Computed values

amorphous HfO₂ with a surface OH density of 6.7 nm⁻², surface Hf atom (bonded to 6 O, and to Cl of the adsorbate; 3.1 Å below the adsorbate-free surface's top heavy atom) beside intact adsorbed HfCl4, surface coverage 0.84 nm⁻²; PBEsol ΔSCF on r²SCAN+rVV10 geometries (remark: its lab check passed, but had no case like this; one small patch, and a learned potential made the glass; less sure for a transition metal in a compound); core-level Hf 4f7/2 binding-energy shift (relative to the substrate's own line): 0.50 eV
(0001) face of low quartz (α-SiO₂), terminated by geminal silanols at 9.7 per nm², Hf atom (in C11H25HfN3; bonded to 3 N and 5 C, and to O of the surface) of reacted HfCp(NMe2)3 (turned into C11H25HfN3 (with H2 from the slab, on O)), surface coverage 0.70 nm⁻²; PBEsol ΔSCF on r²SCAN+rVV10 geometries (remark: not checked against measurements; other products may be lower; less sure for a transition metal in a compound); core-level Hf 4f7/2 binding-energy shift (relative to Hf bonded to 3 N and 5 C in gaseous HfCp(NMe2)3): 1.73 eV